With PW6B95-D3(BJ)//ωB97X-D3(BJ), we obtain for the gas-phase protolysis Pt(CH3)3Cp + CH3OH → Pt(CH3O)(CH3)3 + CpH (remark: the same calculation in ωB97M-V missed its lab check on activation energies; the saddle lies below the separated products) an enthalpic barrier at 298 K from infinitely separated reactants along the singlet reaction path of 92.3 kJ/mol.
With r²SCAN-D4//ωB97X-D3(BJ), we obtain for the gas-phase reaction Hf(CH3O)(MeCp)2(CH3) + HOSiH2OSiH2OH → Hf(OSiH2OSiH2OH)(CH3O)(MeCp)2 + CH4 (path: direct proton transfer from the second OH; second reactant: a molecular model of a pair of neighbouring silanols; surface modeled: silica) (remark: not checked against measurements) an enthalpic barrier at 298 K from infinitely separated reactants along the singlet reaction path of -8.6 kJ/mol.
With ωB97M-V//ωB97X-D3(BJ), we obtain for the homogeneous gas-phase step Cu(2,4-pentanedionate)2 + O ⟶ Cu(CH3C(O)CHC(CH2)O)(2,4-pentanedionate) + OH (acac: acetylacetonate) (remark: this method missed its lab check on activation energies) an enthalpy of the doublet transition state relative to the separated reactants at 298 K of 106.6 kJ/mol.
Calculations on Ir(EtCp)(CO)2 + CH3 → Ir(cyclo[C(CH2CH2)CHCHCHCH])(CO)2 + CH4 (gas-phase abstraction) with PBE0-D3(BJ)//ωB97X-D3(BJ) (remark: the same calculation in ωB97M-V missed its lab check on activation energies) yield an enthalpy of the doublet transition state relative to the separated reactants at 298 K of 39.0 kJ/mol.
Calculations on the reaction of Rh(CH2CHCH2)3 with PH3 to form Rh(CH2CHCH2)2(PH2) and CH3CHCH2 in the gas phase with ωB97M-V//ωB97X-D3(BJ) (remark: this method missed its lab check on activation energies) yield an enthalpic barrier at 298 K from infinitely separated reactants along the singlet reaction path of 50.0 kJ/mol.
Calculations on the gas-phase oxidative addition Mo(C6H6)(CO)2 + H2O → MoH(C6H6)(OH)(CO)2 with r²SCAN-D4//ωB97X-D3(BJ) (remark: the same calculation in ωB97M-V missed its lab check on activation energies) yield an enthalpic barrier at 298 K from infinitely separated reactants along the singlet reaction path of 4.5 kJ/mol.
With r²SCAN-D4//ωB97X-D3(BJ), we obtain for the gas-phase protolysis WH2Cp2 + CH3CH2OH → WH2(CH3CH2O)Cp + CpH (remark: the same calculation in ωB97M-V missed its lab check on activation energies; part of the path wasn't followed, so the barrier may be higher) an enthalpic barrier at 298 K from infinitely separated reactants along the singlet reaction path of 112.5 kJ/mol.
Calculations on the gas-phase ligand exchange AlH(CH3)2 + SiCl(CH3)3 → AlH(CH3)Cl + Si(CH3)4 with CCSD(T)//ωB97X-D3(BJ) (remark: not checked against measurements) yield an enthalpic barrier at 298 K from infinitely separated reactants along the singlet reaction path of 92.6 kJ/mol.
Calculations on the gas-phase reaction Hf(MeCp)2(CH3)2 + cyclo[NHSiH2NHSiH2] → Hf(NHSiH2NHSiH2(cyclo[C(CH3)CHCHCHCH]))(MeCp)(CH3)2 (second reactant: a molecular model of a silazane ring of two Si; surface modeled: silicon nitride) with PBE0-D3(BJ)//ωB97X-D3(BJ) (remark: not checked against measurements; a structure keeps a stray imaginary mode; a lower saddle may exist) yield an enthalpic barrier at 298 K from infinitely separated reactants along the singlet reaction path of 116.8 kJ/mol.
Calculations on Al(N(CH3)2)3 + CH3 → Al(CH3NCH2)(N(CH3)2)2 + CH4 in the gas phase with PBE0-D3(BJ)//ωB97X-D3(BJ) (remark: the same calculation in ωB97M-V missed its lab check on activation energies) yield an enthalpy of the doublet transition state relative to the separated reactants at 298 K of 17.5 kJ/mol.
With PBE0-D3(BJ)//ωB97X-D3(BJ), we obtain for Ta(N(CH3)2)5 + CH3 → Ta(CH3NCH2)(N(CH3)2)4 + CH4 in the gas phase (remark: the same calculation in ωB97M-V missed its lab check on activation energies) an enthalpy of the doublet transition state relative to the separated reactants at 298 K of 14.1 kJ/mol.
Calculations on the gas-phase oxidative addition Rh(Me-amd)(CO)2 + H2O → RhH(Me-amd)(OH)(CO)2 (Me-amd: N,N'-dimethylacetamidinate) with ωB97M-V//ωB97X-D3(BJ) (remark: this method missed its lab check on activation energies) yield an enthalpic barrier at 298 K from infinitely separated reactants along the singlet reaction path of 176.7 kJ/mol.
Calculations on the gas-phase abstraction Mo((CH3)3CN)2(N(CH3)2)2 + CH3 → Mo((CH3)3CN)2(CH3NCH2)(N(CH3)2) + CH4 with ωB97M-V//ωB97X-D3(BJ) (remark: this method missed its lab check on activation energies) yield an enthalpy of the doublet transition state relative to the separated reactants at 298 K of 30.6 kJ/mol.
With ωB97M-V//ωB97X-D3(BJ), we obtain for the gas-phase abstraction SiH(N(CH3)2)3 + CH3 → SiH(N(CH2)(CH3))(N(CH3)2)2 + CH4 (remark: this method missed its lab check on activation energies) an enthalpy of the doublet transition state relative to the separated reactants at 298 K of 32.8 kJ/mol.
Calculations on the gas-phase reaction HfCp2Cl2 + Si(NH2)4 → Hf(NH2)Cp2Cl + SiCl(NH2)3 (second reactant: a molecular model of an amino group; surface modeled: silicon nitride) with r²SCAN-D4//ωB97X-D3(BJ) (remark: not checked against measurements; part of the path wasn't followed, so the barrier may be higher) yield an enthalpic barrier at 298 K from infinitely separated reactants along the singlet reaction path of 87.1 kJ/mol.
With CCSD(T)//PBE0-D3(BJ), we obtain for the gas-phase reaction NiHCl → Ni + HCl (remark: not checked against measurements; the saddle lies below the separated products; a large T1 diagnostic; the program warned about an electronic state) an enthalpy of activation, ΔH‡, at T = 298 K for one step of 166.0 kJ/mol.
Calculations on the gas-phase ligand exchange MoHCp(CO)3 + Al(CH3)3 → Mo(CH3)Cp(CO)3 + AlH(CH3)2 with PW6B95-D3(BJ)//ωB97X-D3(BJ) (remark: not checked against measurements) yield an enthalpic barrier at 298 K from infinitely separated reactants along the singlet reaction path of 154.1 kJ/mol.
With r²SCAN-D4//ωB97X-D3(BJ), we obtain for the gas-phase oxidative addition NiCl2 + CH4 → NiH(CH3)Cl2 (remark: the same calculation in ωB97M-V missed its lab check on activation energies) an activation enthalpy at 298 K relative to the separated reactants on the triplet surface of 211.9 kJ/mol.
With PBE0-D3(BJ)//ωB97X-D3(BJ), we obtain for the gas-phase protolysis Ir(OH)2F4 + H2O → Ir(OH)3F3 + HF (remark: the same calculation in ωB97M-V missed its lab check on activation energies; strong spin-orbit coupling is left out) a quartet-path enthalpy barrier at 298 K measured from the separated reactants of 156.2 kJ/mol.
With r²SCAN-D4//ωB97X-D3(BJ), we obtain for the gas-phase abstraction VCl4 + CH3 → VCl3 + CH3Cl (remark: the same calculation in ωB97M-V missed its lab check on activation energies; the saddle lies below the separated products) an activation enthalpy at 298 K relative to the separated reactants on the triplet surface of -7.0 kJ/mol.
Calculations on the exchange reaction SiBr4(g) + SiH2I2(g) → SiBr3I(g) + SiH2BrI(g) with PBE0-D3(BJ)//ωB97X-D3(BJ) (remark: not checked against measurements) yield an enthalpic barrier at 298 K from infinitely separated reactants along the singlet reaction path of 154.0 kJ/mol.
Calculations on the gas-phase protolysis Ti(N(CH3)2)4 + (CH3)3CNH2 → Ti((CH3)3CNH)(N(CH3)2)3 + HN(CH3)2 with r²SCAN-D4//ωB97X-D3(BJ) (remark: the same calculation in ωB97M-V missed its lab check on activation energies) yield an enthalpic barrier at 298 K from infinitely separated reactants along the singlet reaction path of 42.1 kJ/mol.
With PBE0-D3(BJ)//ωB97X-D3(BJ), we obtain for the gas-phase oxidative addition Mo(EtCp)2 + NH3 → MoH(EtCp)2(NH2) (remark: the same calculation in ωB97M-V missed its lab check on activation energies) an activation enthalpy at 298 K relative to the separated reactants on the triplet surface of 153.3 kJ/mol.
With PW6B95-D3(BJ)//ωB97X-D3(BJ) (ωB97X-V for some structures), we obtain for the addition channel of the gas-phase WOF4 + Si2H6 reaction leading to W(SiH3O)(SiH3)F4 (remark: not checked against measurements) an enthalpic barrier at 298 K from infinitely separated reactants along the singlet reaction path of 146.3 kJ/mol.
Calculations on the gas-phase reaction Ru(cymene) + C6H5OH → RuH(OC6H5)(cymene) (second reactant: a molecular model of a phenolic hydroxyl; surface modeled: an oxidised carbon mask, or a resist; cymene: p-cymene) with r²SCAN-D4//ωB97X-D3(BJ) (ωB97X-V for some structures) (remark: not checked against measurements; another of the model's groups binds in the highest saddle, which may lie too low) yield an enthalpic barrier at 298 K from infinitely separated reactants along the singlet reaction path of -100.4 kJ/mol.
Calculations on the reaction of CoCl2 with HCOOH to form Co(HCOO)Cl and HCl in the gas phase with PW6B95-D3(BJ)//ωB97X-D3(BJ) (remark: the same calculation in ωB97M-V missed its lab check on activation energies; the saddle lies below the separated products) yield a quartet-path enthalpy barrier at 298 K measured from the separated reactants of -23.2 kJ/mol.
Calculations on the protonolysis reaction SnCl4 + (CH3)2NNH2 → Sn(CH3N(CH3)NH)Cl3 + HCl in the gas phase with CCSD(T)//ωB97X-D3(BJ) (remark: the same calculation in ωB97M-V missed its lab check on activation energies; the saddle lies below the separated products; its basis overbinds saddles with such heavy atoms, so the barrier is probably too low) yield an enthalpic barrier at 298 K from infinitely separated reactants along the singlet reaction path of 45.1 kJ/mol.
With r²SCAN-D4//ωB97X-D3(BJ), we obtain for the homogeneous gas reaction in which IrH(PF3)3 oxidatively adds CH3CH2I to afford IrH(C2H5)I(PF3)3 (remark: the same calculation in ωB97M-V missed its lab check on activation energies; backside and radical paths weren't searched) an enthalpic barrier at 298 K from infinitely separated reactants along the singlet reaction path of 52.7 kJ/mol.
With PW6B95-D3(BJ)//ωB97X-D3(BJ), we obtain for the reaction of WF4I2 with HI to form WF3I3 and HF in the gas phase (remark: the same calculation in ωB97M-V missed its lab check on activation energies) an enthalpic barrier at 298 K from infinitely separated reactants along the singlet reaction path of 110.4 kJ/mol.
Calculations on the protonolysis reaction RuF5 + (CH3)3CNH2 → Ru((CH3)3CNH)F4 + HF in the gas phase with PBE0-D3(BJ)//ωB97X-D3(BJ) (remark: the same calculation in ωB97M-V missed its lab check on activation energies) yield a quartet-path enthalpy barrier at 298 K measured from the separated reactants of -99.1 kJ/mol.
Calculations on the reaction of SiH2ClOCH3 with CH3OH to form SiH2(OCH3)2 and HCl in the gas phase with ωB97M-V//ωB97X-D3(BJ) (remark: this method missed its lab check on activation energies; part of the path wasn't followed, so the barrier may be higher) yield an enthalpic barrier at 298 K from infinitely separated reactants along the singlet reaction path of 41.6 kJ/mol.
Calculations on the gas-phase ligand exchange NiCl2 + GeH4 → NiHCl + GeH3Cl with CCSD(T)//ωB97X-D3(BJ) (remark: not checked against measurements; the saddle lies below the separated products; its basis overbinds saddles with such heavy atoms, so the barrier is probably too low) yield an activation enthalpy at 298 K relative to the separated reactants on the triplet surface of 67.8 kJ/mol.